Task: estimate the PBE0-D3(BJ)//ωB97X-D3(BJ) result for gas-phase negative ion formation via e⁻ + OF₂ → OF + F⁻ (remark: not checked against measurements).
Answer: thermochemical onset at 0 K -1.68 eV

Task: estimate the r²SCAN-D4//ωB97X-D3(BJ) result for the gas-phase dissociative ionization e⁻ + i-C3F7I → CF3CICF3⁺ + F + 2 e⁻ (parent molecule: heptafluoro-2-iodopropane).
Answer: thermochemical onset at 0 K 13.56 eV

Q: What does r²SCAN-D4//ωB97X-D3(BJ) give for the gas-phase dissociative ionization e⁻ + TaO2Br → TaOBr + O⁺ + 2 e⁻ (remark: not checked against measurements; a ground state's spin is unsure)?
A: The thermochemical onset at 0 K is 20.74 eV.

Q: What does r²SCAN-D4//ωB97X-D3(BJ) give for the O⁻ + RhH⁺ ion-pair channel of gas-phase Rh(O)H under electron impact (remark: not checked against measurements)?
A: The thermochemical onset at 0 K is 11.36 eV.

Task: estimate the ωB97M-V//ωB97X-D3(BJ) result for dissociative electron attachment to gas-phase CFClBr yielding CClBr⁻ + F (remark: not checked against measurements).
Answer: thermochemical onset at 0 K 2.48 eV

Task: estimate the r²SCAN-D4//ωB97X-D3(BJ) result for the reaction Ga(CF₃)₃(g) + e⁻ → Ga(CF₃)₂(g) + CF₃⁻(g) (remark: not checked against measurements).
Answer: thermochemical onset at 0 K 1.19 eV

Task: estimate the ωB97M-V//ωB97X-D3(BJ) result for the gas-phase dissociative electron attachment e⁻ + In(O2CH)2 → In(O2CH)⁻ + O2CH (remark: not checked against measurements).
Answer: thermochemical onset at 0 K 1.94 eV

Q: What does PBE0-D3(BJ)//ωB97X-D3(BJ) give for gas-phase negative ion formation via e⁻ + VO₂F → VOF + O⁻ (remark: not checked against measurements)?
A: The thermochemical onset at 0 K is 3.82 eV.

Task: estimate the ωB97M-V//ωB97X-D3(BJ) result for the Al(NiPr₂) + Cl⁺ + 2e⁻ channel in the electron ionization of gas-phase AlCl(NiPr₂) (remark: not checked against measurements).
Answer: thermochemical onset at 0 K 16.17 eV

Q: What does ωB97M-V//ωB97X-D3(BJ) give for the GeHCl₂ + F⁺ + 2e⁻ channel in the electron ionization of gas-phase GeHFCl₂ (remark: not checked against measurements)?
A: The thermochemical onset at 0 K is 22.67 eV.

Q: What does ωB97M-V//ωB97X-D3(BJ) give for the gas-phase ion-pair formation e⁻ + CH2(SiCl3)2 → SiCl3CH2⁺ (rearranged) + SiCl3⁻ + e⁻ (parent molecule: bis(trichlorosilyl)methane) (remark: not checked against measurements)?
A: The thermochemical onset at 0 K is 9.55 eV.

Q: What does ωB97M-V//ωB97X-D3(BJ) give for dissociative ionization of gas-phase HfHCl by electron impact to give HfH⁺ + Cl + 2e⁻ (remark: not checked against measurements; spin-contaminated)?
A: The thermochemical onset at 0 K is 11.97 eV.